formula; space group; case; method; result
SrYAuSe3; -; (010) film, about 8 Å thick (on the ordered crystal's own axes), with Te for the outermost Se; HSE; computed band-gap energy 1.82 eV
ZnTa2O6; P42/mnm; (001) surface, 13.7 Å film; AM05; CBM depth below vacuum 4.58 eV